| Crystal | System | Method | Remark | Segregation-induced change in GB specific resistance [fΩ m²] | RA product [fΩ m²] | Average probability of electron reflection [%] | Ballistic Landauer conductance per unit area [×10¹⁵ S/m²] |
|---|---|---|---|---|---|---|---|
| Si at the Σ3 (112) coherent twin (symmetric tilt about [1-10]) in bcc W | occupying W lattice sites, 2.71 solutes per nm² | r2SCAN + Landauer transport | this method missed its lab check on pure metals' clean boundaries; may not be converged | 0.509 | 1.50 | 55.7 | 0.3705 |
| tungsten-containing Σ = 7 (321)[-111] symmetrical tilt boundary in face-centred cubic Ir | occupying Ir lattice sites, 1.21 solutes per nm² | r2SCAN + Landauer transport | this method missed its lab check on pure metals' clean boundaries; the solute hardly binds there; the solute's site lies off the boundary plane; may not be converged | 0.071 | 0.826 | 62.3 | 0.7545 |